Computed values

r²SCAN+U gives Mo₂NaO₈V (P2) a formation energy from the elements of -2.11 eV/atom.